r²SCAN run on a-InGaZnO4 model prepared by cooling at 3 K/ps, Zn atom (bonded to 4 O; 3.45 Å from the defect) at an O vacancy holding one H (charge -1; as H on metal; the missing O was bonded to 2 In, 1 Ga and 1 Zn; nearest metals In at 1.3 Å, In at 2.1 Å, Ga at 2.3 Å, Zn at 2.7 Å and Ga at 3.4 Å) (remark: such values missed their lab check; a learned potential made the glass; metals trap two of the electrons, and in HSE06 such forms are almost never as stable as charge +1) finished: C_Q (e²qQ/h) of ⁶⁷Zn = 26.0 MHz, η_Q = 0.68